- N2H4 adsorbed on Mo(110) precovered with 2.9 (CH3)3CN per nm², 1.75 nm² cell: optB88-vdW//rev-vdW-DF2 (remark: the same calculation in rev-vdW-DF2 missed its lab check on clean surfaces) adsorption energy, with more negative values meaning stronger binding -1.16 eV
- HCl on Ru/Si-terminated RuSi(110) (CsCl type) with 7.2 Cl/nm² precoverage, simulation cell of 0.97 nm² in the surface plane: RPBE//rev-vdW-DF2 (remark: the same calculation in rev-vdW-DF2 missed its lab check on clean surfaces; an adsorbed state may be short-lived) adsorption energy, with more negative values meaning stronger binding 0.16 eV
- SiMe3(NMe2) adsorbed on AlN(10-10), with one F on each top Al and one H on each top N, 1.08 intact molecules per nm²: rev-vdW-DF2//r2SCAN+rVV10 (remark: not checked against measurements) E_ad (negative values indicate attraction to the surface) -0.52 eV
- ClF3 adsorbed on single-layer WS2 without a substrate, 0.72 intact molecules per nm²: ωB97M-V//r2SCAN+rVV10 (remark: not checked against measurements) E_ad (negative values indicate attraction to the surface) -0.21 eV
- CH2CHCCH adsorbed on Rh(100): rev-vdW-DF2 (remark: this method missed its lab check) adsorption energy, with more negative values meaning stronger binding -4.14 eV, formation energy ΔE_f with respect to gaseous CH4 and H2 2.76 eV
- SiF4 adsorbed on bare monoclinic HfO2(001), coverage 0.95 per nm², intact: r2SCAN+rVV10 (remark: not checked against measurements; the surface is metastable, as it has a lower form; at best metastable, as a reacted form is lower in r2SCAN+rVV10; a bond of the surface opens) E_ad (negative values indicate attraction to the surface) -2.62 eV
- Al(CH3CH(CH2)CH3)3 adsorbed on Al-terminated RuAl(100) precovered with 2.5 (Cp) per nm², simulation cell of 1.61 nm² in the surface plane: optB88-vdW//rev-vdW-DF2 (remark: the same calculation in rev-vdW-DF2 missed its lab check on clean surfaces) adsorption energy, with more negative values meaning stronger binding -1.23 eV
- Al(N(CH3)2)3 adsorbed on Al/Ni-terminated NiAl(110) precovered with 6.1 Cl per nm², 1.64 nm² cell: r2SCAN+rVV10//rev-vdW-DF2 (remark: the same calculation in rev-vdW-DF2 missed its lab check on clean surfaces; the search may have missed a lower arrangement of the layer) adsorption energy, with more negative values meaning stronger binding -2.57 eV, coverage-induced change in adsorption energy from the clean surface (positive if weaker) 0.19 eV